DFT results

- reaction Rh(hfac)(CO)2* → Rh(CO)2* + hfac* on Rh(111) precovered with 11.4 Al per nm², 1.57 nm² cell, hfac: hexafluoroacetylacetonate: rev-vdW-DF2 (remark: this method missed its lab check on clean surfaces' barriers; the layer has a lower arrangement that the search missed; the surface itself rearranges; the search may have missed a lower arrangement of the layer) transition-state energy relative to the gas-phase reactant -4.83 eV
- crystalline germanium (Fd-3m) with 6.8×10²⁰ cm⁻³ of beryllium impurities occupying 1.56% of the lattice sites, periodic neutral impurities, r2SCAN lattice of the undoped host, spin-orbit coupling neglected, conduction band minimum taken at the L point: HSE06 on r2SCAN geometries (remark: not checked against measurements) Fermi level position below the valence band maximum of the undoped host at the same hole concentration with a jellium background 0.495 eV
- amorphous SiO₂ with a surface OH density of 4.1 nm⁻², band of the C-C stretch of CH3 bonded to C (mixed with the N-C stretch of CH3 bonded to N; one mode per cell) at the reacting site after the step O-H* + Hf(NEtMe)4 → O-Hf(NEtMe)3* + HNEtMe, 1.5 nm² supercell: r2SCAN+rVV10 (remark: one small patch, and a learned potential made the glass; the product may have lower forms) relative contribution of the named vibration to the band 41 %
- reaction RuCl₂(CO)₃* + Zn* → RuCl(CO)₃* + ZnCl* on the Ru(0001) surface: harmonic transition-state theory on r2SCAN+rVV10//rev-vdW-DF2 (remark: the same calculation in rev-vdW-DF2 missed its lab check on barriers; a ligand is bound by another atom than usual; only an estimate, as no saddle converged) log10 of the reverse reaction rate per site in s⁻¹ at unit coverages and 300 °C 5.9
- an Al vacancy near the interface of Si3N4 on the polar faces of Al0.25Ga0.75N, 5.8 Å into the Al0.25Ga0.75N from interface 1, the metal face, (0001), of Al0.25Ga0.75N against Si3N4, at a site bonded to 4 N: HSE06 (remark: one site in one model; this method missed its lab check) effective electron correlation energy, U_eff, of the defect in charge state -1 0.38 eV, effective electron correlation energy, U_eff, of the defect in charge state -2 0.46 eV
- wurtzite BeO in P6₃mc, No. 186, (Hᵢ–F_O) defect complex, charge -2, Cs symmetry, local vibrational mode: the 2nd highest of 3: RPBE at r2SCAN's lattice harmonic vibrational frequency (104-site supercell, single k-point) 1902 cm^-1
- BaF₂ (bulk) in Fm-3m, etch reaction BaF2(s) + H(Me2amd)(g) → BaF(Me2amd)(g) + HF(g) (Me2amd = N,N'-dimethylacetamidinate): HSE06-D3(BJ)//r2SCAN+rVV10 (remark: only r2SCAN+rVV10 has a lab check's verdict) energy change of the overall reaction per etched atom 4.60 eV
- IrAl intermetallic in Pm-3m, No. 221, Mo_Al at the (110) APB, 1/2[1-11] translation, with the structure then moved off ideal parallel to the fault plane: r²SCAN (remark: not checked against measurements; the guest's magnetic state differs between sites) segregation energy at the site closest to the fault plane (negative = bound) -1.150 eV
- hydroxylated monoclinic HfO2(001), with 7.6 bridging OH per nm², surface O atom (bonded to 2 Hf, and to Si of the adsorbate; accepting an H bond from O; 0.2 Å below the adsorbate-free surface's top heavy atom) beside intact adsorbed SiF4, coverage 0.95 per nm²: HSE06 ΔSCF on r2SCAN+rVV10 geometries (remark: its lab check passed, but had no case like this) O 1s core-level binding energy (CLBE, from the surface's pre-adsorption vacuum level, aligned to one measured peak) 536.49 eV, EB(O 1s) − EB(substrate O 1s) 1.18 eV
- Ni₂Al₃ intermetallic in P-3m1, No. 164, Fe diffusion via vacancies, on the Ni sublattice, in a pair with one Ni vacancy: r²SCAN magnetic moment of Fe at the transition state 1.52 μB, relaxation volume at the saddle point 3.3 Å³, minimum Fe-Al distance at the transition state 2.40 Å, minimum Fe-Ni distance at the transition state 2.72 Å
- the gas-phase abstraction Ru(cymene)(chd) + OH → Ru(cyclo[CH2CHCHCHCHCH])(cymene) + H2O, chd: 1,3-cyclohexadiene, cymene: p-cymene: PW6B95-D3(BJ)//ωB97X-D3(BJ) (remark: the same calculation in ωB97M-V missed its lab check on transition metals' reaction enthalpies) ΔH_rxn at 298 K -138.2 kJ/mol
- shorted FeCAP made of (001)-oriented Pca21 ZrO₂ and Mo(110) electrodes, 8 cation planes thick, bcc Mo strained to fit the film, abrupt single-domain model, polarization counted from cubic fluorite, with 1/2 O added for each outermost cation at its top interface, at the top electrode: r2SCAN+rVV10 (remark: this method missed its lab check; includes any change in the interface's bonding) ferroelectric modulation of the electron barrier height (polarisation away from minus towards the electrode) -0.10 eV, effective interfacial screening length -0.008 Å
- non-crystalline In-Zn oxide of metal composition In:Zn = 2:1, O atom (bonded to 1 In and 3 Zn; 2.98 Å from the defect) at an O vacancy holding one H (charge -1; as H on metal; the missing O was bonded to 2 In and 1 Zn; nearest metals In at 1.4 Å, In at 2.0 Å, Zn at 3.1 Å, Zn at 3.2 Å and In at 3.7 Å): LAK on r2SCAN geometries (remark: such values missed their lab check; a learned potential made the glass; metals trap two of the electrons, and in HSE06 such forms are almost never as stable as charge +1; includes a lasting rearrangement of the glass) ¹⁷O C_Q -3.00 MHz
- glassy Ga₂O₃, O atom (bonded to 3 Ga; 3.44 Å from the defect) (the lower in coupling of 2 such) at an O vacancy (charge +2; the missing O was bonded to 3 Ga; nearest metals Ga at 2.1 Å, Ga at 2.2 Å, Ga at 3.0 Å, Ga at 3.1 Å and Ga at 3.3 Å): LAK on r2SCAN geometries (remark: such values missed their lab check; a learned potential made the glass) ¹⁷O C_Q 4.71 MHz
- Pca2_1 ZrO₂ (011) slab in vacuum (10 cation layers), bulk polarization along c, pristine surfaces: r2SCAN on r2SCAN+rVV10 geometries (remark: not checked against measurements; it may have no barrier to the lower form; only metastable) difference in vacuum energy level, positively poled face minus negatively poled face -1.92 eV
- 2H-phase MoS₂ (P63/mmc) with 2.08% Sb-for-S substitution (dopant concentration 7.7×10²⁰ cm⁻³), periodically doped bulk layered solid, neutral dopants, cell held at the pristine r2SCAN+rVV10 size and shape, no spin-orbit interaction: r2SCAN on r2SCAN+rVV10 geometries (remark: the same calculation in HSE06 missed its lab check) m*_opt (holes) 1.00 mₑ, ωp (unscreened) 1.03 eV
- Rh(CH₂CHCH₂)(CO)₂* → Rh(CH₂CHCH₂)(CO)* + CO* step on a mixed Al/Rh-terminated RhAl(110) slab carrying 4.0 co-adsorbed Al(CH₃) per nm², 1.01 nm² surface supercell: harmonic transition-state theory on RPBE//rev-vdW-DF2 log10 of the reverse reaction rate per site in s⁻¹ at unit coverages and 300 °C 1.3, decadic logarithm of the reactive sticking coefficient at 300 °C in the absence of blocking by the layer -3.6
- aqueous cleavage of the B-O bond of B(OH)F-OSi(OH)3 (a cluster model of borosilicate glass) by F⁻ with NH4⁺, associative mechanism, 3 additional explicit waters, preformed etchant complex at 1 mol/L: ωB97M-V/C-PCM//B3LYP-D4 (remark: this method missed its lab check; in ωB97M-V/SMD it lies below a neighboring minimum, so is no barrier from that side) Gibbs free energy change at 25 °C from the separated reactants to transition state 1 (B-F bond-forming step) 12.0 kJ/mol, ΔG of TS2 vs. separated reactants (H transfer, 25 °C) 33.1 kJ/mol
- gas-phase dissociative ionization e⁻ + AsCl2(OiPr) → AsCl(OiPr)⁺ + Cl + 2 e⁻: ωB97M-V//ωB97X-D3(BJ) (remark: not checked against measurements) 0 K thermochemical threshold energy 10.90 eV
- H_i defect in amorphous In-Hf oxide, cation ratio In:Hf = 5:1, site mean, EF set to the CBM, μ = ½E(H₂): HSE06 (remark: a learned potential made the glass; not checked against measurements) E^f (q = +1) -0.67 eV, defect formation energy ΔEf(q = -1) with q = -1 limited to hydride geometries 1.13 eV
- a Ge dangling bond (backed by two Si and one Ge) with added Cl near the interface of SiO2 on relaxed Si0.5Ge0.5(001), 0.5 Å into the Si0.5Ge0.5 from interface 2: HISS (remark: one site in one model; the site was built around H, so may be tight; a lower structure may be missing; not checked against measurements) binding energy of Cl relative to a free Cl atom (positive if bound), charge state 0 before and after binding 3.30 eV, binding energy (BE) relative to gas-phase atomic Cl (EF − E_VBM = 0 in Si₀.₅Ge₀.₅, positive means bound) 3.30 eV, E_bind(Cl) (isolated-atom reference, exothermic positive, EF at midgap of Si₀.₅Ge₀.₅) 3.15 eV, binding energy relative to an isolated Cl atom with the Fermi level at the conduction band minimum of Si₀.₅Ge₀.₅ (positive = bound) 2.56 eV
- diamond-cubic Ge in Fd-3m, P on Ge's site next to S on Ge's site, at the measured lattice, charge +1, atom: Ge with 1 S at 2.37 Å and 3 Ge at 2.42 to 2.47 Å, 2.4 Å from the defect: r²SCAN ground-state q_Bader(Ge) 0.27 e, Δq_Bader(Ge) relative to the pristine bulk 0.27 e
- bare tetragonal SrTiO3(001), TiO2-ended, ordered monolayer of the thiol C10H5F17S (R-SH → RS* + H*, R = 1H,1H,2H,2H-perfluorodecyl, H* on a surface anion): rev-vdW-DF2 (remark: not checked against measurements; a small difference, which magnifies errors) differential reaction energy per molecule from 1.65 to 2.20 molecules/nm² (negative = favorable) -0.7 eV, differential reaction energy per molecule from 2.20 to 3.30 molecules/nm² (negative = favorable) -1.4 eV
- Mo substituting for Cu at the Σ5 (310)[001] symmetric tilt grain boundary in θ-CuAl2, solute coverage 1.1 atoms/nm²: PBEsol + Landauer transport (remark: the same calculation in r2SCAN missed its lab check on pure metals' clean boundaries; may include another fault beside the boundary; a lower, rearranged form isn't counted; may not be converged) RA_doped − RA_clean 0.317 fΩ m², resistance–area product (RA) 0.764 fΩ m², R̄ 42.2 %, Landauer conductance per unit area 0.5526 ×10¹⁵ S/m²
- interstitial N₂ molecule in InGaZnO₄ (amorphous, 270 K/ps cooling), mean across sites adjacent to voids: r²SCAN (remark: a learned potential made the glass; not checked against measurements; a lower hop is often missed; one hop doesn't show how mobile it is) lowest single-hop migration barrier of N₂ in charge state 0 1.88 eV
- GaP (F-43m) with Zn replacing 1.56% of the Ga atoms (3.9×10²⁰ cm⁻³), non-SOC calculation, ordered array of neutral impurities, host at its undoped r2SCAN lattice constants: r²SCAN (remark: not checked against measurements) energy of the L valley above the CBM (undoped) 0.184 eV, Δ(EL − Ec) of the L conduction valley on doping -0.004 eV, Ec(Γ) − E_CBM in the undoped host 0.486 eV, dopant-induced change in the offset of the zone-center conduction valley from the band edge -0.006 eV
- hafnon (HfSiO₄), (Hᵢ–F_O) defect complex, charge +1, spin 1/2, about C1 symmetry, nucleus: H with 2 O at 1.82 to 2.06 Å, 1 Si at 1.98 Å and 1 F at 2.01 Å, part of the defect and with the most spin: PBEsol on HSE06 geometries (remark: this charge is never the stable one) isotropic component of the ¹H hyperfine tensor 1082 MHz, ¹H anisotropic hyperfine constant b (A∥ = a + 2b) 4.76 MHz, spin density integrated over the atom's Voronoi cell 0.580 electrons
- non-crystalline In-Ga oxide of metal composition In:Ga = 2:1, O atom (bonded to 2 In and 1 Ga; to 3 In and 1 Ga without the defect; 2.19 Å from the defect) at interstitial H (charge -1; as a hydroxyl; nearest metals In at 2.6 Å, In at 2.6 Å, Ga at 2.8 Å, Ga at 2.9 Å and In at 2.9 Å): r²SCAN (remark: such values missed their lab check; a learned potential made the glass; it may ionize in a larger cell; metals trap two of the electrons, and in HSE06 such forms are almost never as stable as charge +1; includes a lasting rearrangement of the glass) ¹⁷O C_Q 4.36 MHz, EFG tensor asymmetry 0.59
- wurtzite GaN in P63mc, Be on Ga's site next to Mn on Ga's site, charge -1, spin 2, about Cs symmetry, nucleus: Mn with 4 N at 1.92 to 2.04 Å, part of the defect and with the most spin: HSE06 (remark: transition-metal guests' couplings missed their lab check; the orbital term is left out, and may be large) principal value of A(⁵⁵Mn) with the smallest absolute value -48.5 MHz, ⁵⁵Mn principal HFCC Aii (intermediate in magnitude) -96.8 MHz, A(⁵⁵Mn) principal value of largest magnitude -147 MHz, core-polarisation part of the ⁵⁵Mn Fermi contact term -238 MHz
- hydroxylated (0001) slab of wurtzite ZnO (bridging OH: 5.6 nm⁻²), In atom (in C5H13InNO; bonded to C and O, and to 2 O of the surface) of the adsorbed product of the step O-InMe(dmp)* + H2O → O-In(OH)(dmp)* + CH4 (earlier: InMe2(dmp) binds at O-H and loses Me as CH4; dmp = 3-dimethylaminopropyl), adsorbed at an areal density of 0.92/nm²: r2SCAN on r2SCAN+rVV10 geometries (remark: the slab has an unscreened polarization field; the product may have lower forms) ground-state partial charge on In from Bader analysis 1.63 e, net Bader charge of the core-ionized indium atom, core-hole charge included 2.01 e, Bader electrons gained by the adsorbate upon core-hole creation (overestimates the charge transfer) 0.31
- Al4Sb3As in P-43m, Ru on Al's site, an ordered alloy, in the growth that favours it most, with chemical potentials relative to the elements of -1.3 eV for Ru and -0.48 eV for Al: r2SCAN+rVV10 with HSE06 band edges (remark: not checked against measurements) ΔEf(q = +1) with the Fermi energy at the VBM 2.70 eV, ΔEf(q = 0) with the Fermi energy at the VBM 3.28 eV, ΔEf(q = -1) with the Fermi energy at the VBM 4.49 eV, ΔEf(q = -2) with the Fermi energy at the VBM 6.19 eV, defect formation energy at mid-gap 3.28 eV
- single Ni adatom on Si(100)-(2×1), with one OH and one H on each dimer, and every OH on the same side of the row: HSE06//r2SCAN+rVV10 (remark: the same calculation in r2SCAN+rVV10 missed its lab check on barriers; it lies within the top layers, so is no ordinary adatom; the saddle lies beneath the surface) surface migration energy by the hopping mechanism, easiest direction 0.722 eV